First-principles data

crystal  space group  theory  result
Sr$_3$Cu$_2$Cd$_2$As$_4$  P$\bar{3}$m1  r2SCAN  mean Bader basin volume (Sr) 19.1 Å³; mean Bader basin volume (Cu) 18.6 Å³; mean Bader basin volume (Cd) 21.3 Å³; mean Bader basin volume (As) 31.3 Å³
LiTlCdBr$_4$  P2$_1$/m  r2SCAN+rVV10  mean Bader basin volume (Li) 3.7 Å³; mean Bader basin volume (Tl) 32.0 Å³; mean Bader basin volume (Cd) 19.2 Å³; mean Bader basin volume (Br) 37.1 Å³
lanarkite (monobasic lead sulfate)  -  r2SCAN  mean Bader basin volume (Pb) 22.7 Å³; mean Bader basin volume (S) 3.6 Å³; mean Bader basin volume (O) 15.3 Å³
Mg$_3$Ga$_{11}$  Immm  r2SCAN  mean Bader basin volume (Mg) 7.5 Å³; mean Bader basin volume (Ga) 21.4 Å³
ZrPd$_6$Au$_5$  Cmmm  r2SCAN  mean Bader basin volume (Zr) 12.2 Å³; mean Bader basin volume (Pd) 15.8 Å³; mean Bader basin volume (Au) 17.9 Å³
MgSb$_2$H$_2$F$_{14}$  Pnma  r2SCAN  mean Bader basin volume (Mg) 4.5 Å³; mean Bader basin volume (Sb) 8.2 Å³; mean Bader basin volume (H) 0.9 Å³; mean Bader basin volume (F) 16.3 Å³
La$_2$MgRh$_5$B$_2$  P4/mbm  r2SCAN  mean Bader basin volume (La) 18.1 Å³; mean Bader basin volume (Mg) 6.2 Å³; mean Bader basin volume (Rh) 19.7 Å³; mean Bader basin volume (B) 8.1 Å³
CoRh$_4$Zn$_2$Ge  P4/mmm  r2SCAN  mean Bader basin volume (Co) 10.5 Å³; mean Bader basin volume (Rh) 15.8 Å³; mean Bader basin volume (Zn) 10.2 Å³; mean Bader basin volume (Ge) 12.0 Å³
TiCrRuGa  F$\bar{4}$3m  r2SCAN  mean Bader basin volume (Ti) 9.8 Å³; mean Bader basin volume (Cr) 12.5 Å³; mean Bader basin volume (Ru) 20.1 Å³; mean Bader basin volume (Ga) 14.1 Å³
Mg$_2$SiSe$_4$  Pnma  r2SCAN  mean Bader basin volume (Mg) 6.2 Å³; mean Bader basin volume (Si) 8.5 Å³; mean Bader basin volume (Se) 35.8 Å³
YMg$_9$Cu$_3$  C2/m  r2SCAN  mean Bader basin volume (Y) 21.0 Å³; mean Bader basin volume (Mg) 10.6 Å³; mean Bader basin volume (Cu) 46.2 Å³
Ca$_2$FeSn$_2$  C2/m  r2SCAN  mean Bader basin volume (Ca) 15.5 Å³; mean Bader basin volume (Fe) 20.7 Å³; mean Bader basin volume (Sn) 39.0 Å³
Ba$_2$ZnMoN$_4$  Pmmn  r2SCAN  mean Bader basin volume (Ba) 24.4 Å³; mean Bader basin volume (Zn) 12.6 Å³; mean Bader basin volume (Mo) 12.0 Å³; mean Bader basin volume (N) 16.4 Å³
ScZr$_2$Se  Cmcm  r2SCAN  mean Bader basin volume (Sc) 13.3 Å³; mean Bader basin volume (Zr) 23.2 Å³; mean Bader basin volume (Se) 24.5 Å³
BaRhGa$_4$  Pmma  r2SCAN  mean Bader basin volume (Ba) 27.4 Å³; mean Bader basin volume (Rh) 20.7 Å³; mean Bader basin volume (Ga) 19.7 Å³
La$_2$Cu$_2$Au$_3$  Cmcm  r2SCAN  mean Bader basin volume (La) 21.7 Å³; mean Bader basin volume (Cu) 15.2 Å³; mean Bader basin volume (Au) 26.2 Å³
RbTl$_2$VSe$_4$  I$\bar{4}$2m  r2SCAN+rVV10  mean Bader basin volume (Rb) 26.4 Å³; mean Bader basin volume (Tl) 30.8 Å³; mean Bader basin volume (V) 10.9 Å³; mean Bader basin volume (Se) 35.6 Å³
Hf$_4$AuC$_2$  Cmcm  r2SCAN  mean Bader basin volume (Hf) 13.8 Å³; mean Bader basin volume (Au) 27.5 Å³; mean Bader basin volume (C) 15.0 Å³
Zn2GaAl2  C2/m  r2SCAN  mean Bader basin volume (Zn) 16.6 Å³; mean Bader basin volume (Ga) 19.5 Å³; mean Bader basin volume (Al) 14.5 Å³
YIrBN  P4/nmm  r2SCAN  mean Bader basin volume (Y) 13.5 Å³; mean Bader basin volume (Ir) 17.5 Å³; mean Bader basin volume (B) 4.9 Å³; mean Bader basin volume (N) 15.8 Å³
MgHfZn6  Amm2  r2SCAN  mean Bader basin volume (Mg) 6.0 Å³; mean Bader basin volume (Hf) 15.8 Å³; mean Bader basin volume (Zn) 17.4 Å³
Nb$_4$MoRu  P4/mmm  r2SCAN  mean Bader basin volume (Nb) 15.8 Å³; mean Bader basin volume (Mo) 18.2 Å³; mean Bader basin volume (Ru) 19.5 Å³
TiNb$_3$Ga$_4$  Pmn2$_1$  r2SCAN  mean Bader basin volume (Ti) 11.6 Å³; mean Bader basin volume (Nb) 16.5 Å³; mean Bader basin volume (Ga) 17.1 Å³
LiF (lithium fluoride)  -  r2SCAN  mean Bader basin volume (Li) 2.7 Å³; mean Bader basin volume (F) 13.1 Å³